With LC-ωPBE-D3(BJ)/SMD//B3LYP-D4, we obtain for aqueous Ge–Ge hydrolysis of the germanium model cluster Ge(GeH₃)(OH)₂–GeH₃ (direct reaction in pure water with 2 more waters included explicitly, no intermediate adduct) (remark: this method missed its lab check; in ωB97M-V/SMD it lies below a neighboring minimum, so is no barrier from that side) a Gibbs energy of the second transition state relative to the separated reactants (H transfer, 25 °C) of 136.3 kJ/mol. Calculations on an adlayer of atomic Rh on Rh(100) (1.16 nm² cell) with RPBE//rev-vdW-DF2 (remark: not checked against measurements; lies above a mixture of thinner and denser layers in rev-vdW-DF2) yield a mean formation energy per adsorbate (3.4 per nm², against Rh(s)) of 0.29 eV, a mean formation energy per adsorbate (5.2 per nm², against Rh(s)) of 0.29 eV, a mean formation energy per adsorbate (6.9 per nm², against Rh(s)) of 0.17 eV, a mean formation energy per adsorbate (8.6 per nm², against Rh(s)) of 0.16 eV, a mean formation energy per adsorbate (10.3 per nm², against Rh(s)) of 0.11 eV and a mean formation energy per adsorbate (12.0 per nm², against Rh(s)) of 0.07 eV. Calculations on Mg_In–Mg_In in bixbyite indium(III) oxide (#206) (charge 0, on the In site with 6 O at 2.13 to 2.23 Å, atom: Mg with 5 O at 1.98 to 2.15 Å, part of the defect) with r2SCAN ΔSCF (remark: such values missed their lab check, which had only other elements; the frozen core may make Mg's shifts 10 to 20% too large) yield a core-level Mg 2p binding-energy shift (relative to Mg on In's site at charge -1) of 0.29 eV, an initial-state part of the Mg 2p shift (relative to Mg on In's site at charge -1) of 0.32 eV and a final-state (screening) part of the Mg 2p shift (relative to Mg on In's site at charge -1) of -0.03 eV. Calculations on Pd on Ti's site in tetragonal BaTiO3 (P4mm) (in the growth that favours it most, with chemical potentials relative to the elements of -0.08 eV for Pd and -8.63 eV for Ti) with r2SCAN with HSE06 band edges (remark: the perfect host is probably unstable at 0 K; a lower state may be missing; not checked against measurements) yield a formation energy with Fermi level at valence band top (charge -3) of 7.45 eV. With PBEsol on r2SCAN geometries, we obtain for vacancy-mediated migration of Y in dinickel silicide (#62) (replacing nickel, paired with a nickel vacancy, b the shortest and c the longest axis) (remark: the same calculation in r2SCAN missed its lab check; an upper bound) an activation energy of diffusion at a fixed vacancy concentration of 1.06 eV. Calculations on the point defect Agᵢ in monoclinic arsenic selenide (#14) (chemical potentials referenced to the elemental phases) with r2SCAN+rVV10 with HSE06 band edges (remark: a lower state may be missing; not checked against measurements) yield a formation energy with Fermi level in mid gap of 0.37 eV and a most stable charge with Fermi level in mid gap of 1 e. With r²SCAN, we obtain for Bi_Si–S_Si in diamond cubic silicon (#227) (spin state with total moment 0 μB for defect charge +1 and 1 μB for defect charge 0) (remark: it has rearranged away from the named sites; depends on the cell's size; this method missed its lab check) a transition level above valence band (+1/0) of 0.69 eV and a transition level below conduction band (+1/0) of 0.08 eV. With r2SCAN on rescaled PBEsol geometries, we obtain for an unsupported 1.19-nm-thick nanosheet with (0001) faces, made of cobalt (#194) (6 atomic layers thick, top surface covered by an ordered oxygen overlayer at 9.6 atoms nm⁻², T = 300 K, current ∥ [11̄00]) (remark: not checked against measurements; for the clean film: a lower magnetic state may have been missed) a ratio to the clean film's ballistic conductance (along the same crystal direction) of 0.826. Calculations on the point defect Co_Al in rhombohedral LAO (spin state with total moment 1 μB for defect charge +1 and 0 μB for defect charge 0) with DD-r2SCAN (remark: a lower electronic state was found; such values missed their lab check) yield an emission width at 0 K (electron capture at charge +1) of 0.53 eV. With r2SCAN ΔSCF on r2SCAN+rVV10 geometries, we obtain for a surface Hf atom (bonded to 6 O, and to O of the adsorbate; 1.8 Å below the adsorbate-free surface's top heavy atom) beside the adsorbed product of the step O-H* + O-Ti(OiPr)3* → (O)2Ti(OiPr)2* + iPrOH (earlier: Ti(OiPr)4 binds at O-H and loses OiPr as iPrOH) on hydroxylated m-HfO₂(1̄11) slab with 2.3 singly coordinated and 2.3 bridge-bonded OH groups per nm² of surface (adsorbed at an areal density of 0.76/nm²) (remark: its lab check passed, but had no case like this; the product may have lower forms; less sure for a transition metal in a compound) a core-level Hf 4f7/2 binding-energy shift (relative to the substrate's own line) of 0.07 eV, an initial-state part of the Hf 4f7/2 shift (relative to the substrate's own line) of 0.05 eV and a final-state (screening) part of the Hf 4f7/2 shift (relative to the substrate's own line) of 0.02 eV. With r2SCAN+rVV10, we obtain for 6L WS₂ stacked AbA CaC AbA CaC AbA BcB (anion positions in capital letters, lowest atomic plane first) (remark: not checked against measurements) a share of the valence band maximum on layer 6 from the bottom of 6 %, a conduction band minimum relative to the vacuum above (at 0.53 of the way from Γ to K) of -4.151 eV, a share of the conduction band minimum on layer 1 from the bottom of 6 %, a share of the conduction band minimum on layer 2 from the bottom of 22 %, a share of the conduction band minimum on layer 3 from the bottom of 25 % and a share of the conduction band minimum on layer 4 from the bottom of 30 %. Calculations on a Zn atom (bonded to 4 O; 3.07 Å from the defect) at an O vacancy with one H 2.2 Å away (charge -1; as H on metal; the missing O was bonded to 2 Ga and 1 Zn; the metals nearest to the vacant site are Ga at 1.6 Å, Zn at 1.7 Å, Ga at 2.7 Å, Zn at 3.1 Å and Zn at 3.2 Å) in amorphous In-Ga-Zn oxide (In:Ga:Zn = 1:1:2) with r²SCAN (remark: not checked against measurements; a learned potential made the glass; metals trap two of the electrons, and in HSE06 such forms are almost never as stable as charge +1; includes a lasting rearrangement of the glass; without the cell's charged background, about 0.2 eV higher per unit of positive charge; with the core hole its sign may differ) yield an initial-state Zn 1s binding-energy shift (relative to its element's mean in the defect-free film) of -0.36 eV and an initial-state Zn 1s binding-energy shift (relative to the same atom without the defect) of -0.25 eV. With PBEsol on HSE06 geometries, we obtain for B on Mg's site next to N on O's site in MgO (Fm-3m) (charge +1, spin 1/2, about Cs symmetry, nucleus: O with 6 Mg at 2.00 to 2.14 Å, 3.18 Å from the atom with the most spin, mean of 2 alike) (remark: this charge is never the stable one) an isotropic ¹⁷O hyperfine coupling a of 0.30 MHz, an axial ¹⁷O hyperfine coupling b (A∥ = a + 2b) of -1.10 MHz, a quadrupole coupling eQVzz/h of ¹⁷O of -0.33 MHz and a net spin on the atom (in its Voronoi cell) of 0.005 electrons. With LAK with a full core hole on r2SCAN geometries, we obtain for an O atom (neighbours Ga at 1.83 Å (which has 4 O), In at 2.07 Å (4 O), In at 2.13 Å (6 O)) in In-Ga-O in the amorphous phase (In:Ga at. ratio 1:2) (quenched structure 1, no defects, broadening of 1 eV, energy axis shifted so the ZnO peak matches experiment) (remark: not checked against measurements; a learned potential made the glass) a peak cross-section of the O K-edge absorption (1st of 2 peaks) of 1.35 Mb and a peak cross-section of the O K-edge absorption (2nd of 2 peaks) of 0.78 Mb. With HSE06, we obtain for a Zr atom (bonded to 5 O at 2.09 to 2.22 Å and 1 Al at 3.03 Å; 2.0 Å from the defect's centre; 0.9 Å into the amorphous ZrO2 from the interface) at an O vacancy (charge -1; spin moment 1 μB; 0.1 Å into the amorphous Al2O3 from the interface) in a stack of amorphous ZrO2 on amorphous Al2O3 (remark: one small model of the interface) an intrinsic-atomic-orbital (IAO) charge of Zr (ground state) of 1.30 e. With r2SCAN-D4//ωB97X-D3(BJ), we obtain for the gas-phase oxidative addition Pt(CH2CHCH2)2 + CH3CH2I → Pt(CH2CHCH2)2(C2H5)I (remark: the same calculation in ωB97M-V missed its lab check on transition metals' reaction enthalpies) a reaction enthalpy at 298 K of -21.8 kJ/mol. Calculations on Be_Ga–V_Ga in wurtzite gallium(III) nitride (spin state with total moment 2 μB for defect charge -2 and 1 μB for defect charge -3) with HISS (remark: the pair isn't bound at some charges; this method missed its lab check) yield a transition level above valence band (-2/-3) of 2.60 eV and a transition level below conduction band (-2/-3) of 1.46 eV. With r²SCAN, we obtain for interstitial O near the interface of monoclinic HfO2(001) on amorphous SiO2 (0.3 Å into the monoclinic HfO2 from interface 2, bonded to 2 O at charge +2, bonded to 2 Hf + 1 Si at charge -2, Fermi level at the VBM of monoclinic HfO2, against O2 molecules) (remark: one site in one model; the defect moves or rebonds away from this site; its depth differs with its charge; not checked against measurements) a formation energy (charge +1) of -0.31 eV. With rev-vdW-DF2, we obtain for atomic H adsorbed on Al-terminated RuAl(100) precovered with 3.1 (Cp) per nm² (1.61 nm² cell) a shortest bond from adsorbate H to surface Al of 1.64 Å. Calculations on the reaction Hf(cyclo[CCHCHCHCH])(Cp)* → Hf(cyclo[CCHCHCHCH])* + (Cp)* on Hf/N-terminated HfN(100) with harmonic transition-state theory on r2SCAN+rVV10//rev-vdW-DF2 (remark: the same calculation in rev-vdW-DF2 missed its lab check on barriers; a lower minimum than the products' lies just after the saddle; DFT didn't follow the whole path) yield a log10 of the backward rate constant in s⁻¹ (300 °C, per site at unit coverages) of 7.7. Calculations on Sn(CH₃)(OH)₃ + H₂O → Sn(OH)₄ + CH₄ (gas-phase protonolysis) with ωB97M-V//ωB97X-D3(BJ) yield a Eckart tunneling factor at the highest transition state (100 °C) of 5.8, a Eckart tunneling factor at the highest transition state (200 °C) of 2.6, a Eckart tunneling factor at the highest transition state (300 °C) of 1.9 and a Eckart tunneling factor at the highest transition state (400 °C) of 1.5. With HISS, we obtain for Zn on Ti's site in tetragonal SrTiO3 (I4/mcm) (net spin 1 μB at charge -1 and 0 μB at charge -2) (remark: one charge is never the lowest (negative U); depends on the cell's size; may include a distortion of the host itself; such values missed their lab check) an effective phonon energy (charge -1, along the -1/-2 configuration coordinate) of 27 meV, a relaxation energy (charge -2, from the geometry of charge -1) of 1.48 eV, a Huang Rhys factor (charge -2, from the geometry of charge -1) of 45, an effective phonon energy (charge -2, along the -1/-2 configuration coordinate) of 28 meV and an emission width at 0 K (electron capture at charge -1) of 0.56 eV. With r2SCAN on r2SCAN+rVV10 geometries, we obtain for a C atom (in a molecule with no bond to the surface; bonded to 3 H and C; one of 6 alike) of intact adsorbed SiH2(NHtBu)2 on NH₂/NH-terminated β-Si₃N₄(0001) with 6.0 NH₂ nm⁻² and 6.0 NH nm⁻² (adsorbed at an areal density of 0.67/nm²) a Bader charge of C (ground state) of -0.04 e, a Bader charge of C (with the core hole, counting its charge) of -1.12 e, an adsorbate's gain of Bader electrons with the core hole (which overstates the charge transfer) of 0.05 and a range of the initial-state C 1s shifts over the like atoms (highest less lowest) of 0.17 eV. With r²SCAN, we obtain for the 81 O atoms in In-Zn-O in the amorphous phase (In:Zn at. ratio 1:3) (undefected host, quenched structure no. 6) (remark: such values missed their lab check; a learned potential made the glass) a mean size of the quadrupole coupling C_Q of ¹⁷O (over all) of 2.52 MHz, a mean size of the quadrupole coupling C_Q of ¹⁷O (over the 10 bonded to 3 metals) of 3.67 MHz and a mean size of the quadrupole coupling C_Q of ¹⁷O (over the 71 bonded to 4 metals) of 2.36 MHz. With r2SCAN+rVV10, we obtain for anatase-type TiO₂ with 4 substitutional P and 1 vacancy, all on the Ti sublattice, per 16-formula-unit cell (space group P1, fully optimized lattice, most stable atomic arrangement found) (remark: not checked against measurements) an effective coordination number of P of 3.9, a largest displacement of P from its ideal site of 1.11 Å and a largest displacement of O from its ideal site of 1.25 Å. Calculations on a Zn atom (bonded to 4 O; 2.31 Å from the defect) at interstitial H (charge -1; as a hydroxyl; nearest metals Zn at 2.3 Å, Ga at 2.4 Å, Zn at 2.9 Å, Ga at 2.9 Å and Ga at 3.1 Å) in Ga-Zn-O in the amorphous phase (Ga:Zn at. ratio 2:1) with r²SCAN (remark: such values missed their lab check; a learned potential made the glass; metals trap two of the electrons; includes a lasting rearrangement of the glass) yield a quadrupole coupling C_Q of ⁶⁷Zn of -8.6 MHz and a field-gradient asymmetry η of 0.79. With rev-vdW-DF2, we obtain for Co(CO)₃ adsorbed on the Si-terminated CoSi₂(111) surface pre-covered by 5.4 N nm⁻² (surface cell area 1.12 nm²) (remark: the surface itself rearranges; the layer has a lower arrangement that the search missed; may include a further rebuilding of the surface; the layer is metastable) a net Bader charge on the adsorbate of -0.21 e, a work function change on adsorption of 0.05 eV and a highest harmonic wavenumber of the adsorbate of 2046 cm-1. With DD-PBE0 on HSE06 geometries, we obtain for N_P–O_P in zinc-blende indium(III) phosphide (charge 0, spin 1/2, about Cs symmetry, nucleus: In with 1 N at 2.25 Å and 2 P at 2.63 Å, with the most spin) a net spin on the atom (in its Voronoi cell) of 0.292 electrons. Calculations on Y migration by the vacancy mechanism in MoSi2 (I4/mmm) (on Mo's site, paired with a vacancy of Mo) with r²SCAN (remark: not checked against measurements; an upper bound; activation energies built on it missed their lab check) yield a migration barrier (within the (001) plane) of 5.53 eV, a upper bound on the migration barrier (in all three dimensions) of 8.54 eV and a top of the highest hop in which the guest moves (above the lowest guest-vacancy pair) of 5.45 eV. Calculations on an In atom (bonded to 6 O; 2.37 Å from the defect) at interstitial H (charge +1; as a hydroxyl; nearest metals In at 2.4 Å, In at 2.4 Å, Ga at 2.4 Å, Zn at 2.6 Å and Zn at 3.2 Å) in amorphous In-Ga-Zn oxide (In:Ga:Zn = 3:1:2) with LAK on r2SCAN geometries (remark: such values missed their lab check, which had only other elements; a learned potential made the glass) yield a quadrupole coupling C_Q of ¹¹⁵In of 167 MHz. Calculations on Zr_La–V_O in hexagonal lanthana (charge 0, spin 1/2, on the O site with 4 La at a mean 2.39 Å, about Cs symmetry, nucleus: Zr with 4 O at 2.06 to 2.24 Å, part of the defect and with the most spin) with HSE06 (remark: hardly checked against measurements for such a metal; this charge is never the stable one; the isotropic part is numerically unsure by about 3 MHz; the isotropic part lacks core polarization) yield a principal ⁹¹Zr hyperfine value (smallest in size) of 57.0 MHz, a principal ⁹¹Zr hyperfine value (middle in size) of 68.6 MHz and a principal ⁹¹Zr hyperfine value (largest in size) of 71.7 MHz. Calculations on the ligand transfer F* + B(CH3)3 → CH3* + BF(CH3)2, which hands CH3 to a top Ga atom (originally bonded to 3 F and 2 O) on fluorinated (010)-oriented beta-phase Ga₂O₃, fluorine areal density 11.6×10¹⁴ cm⁻² (1.37 nm² surface cell) with RPBE//r2SCAN+rVV10 (remark: r2SCAN+rVV10 missed its lab check on barriers; the surface is metastable, as it has a lower form) yield an activation barrier (from the adsorbed state) of 0.43 eV, a transition-state energy (relative to the separated reactants) of 1.06 eV, a reverse barrier (from the adsorbed products) of 1.51 eV and an overall barrier (largest rise from any state to a later one, desorption included) of 1.06 eV.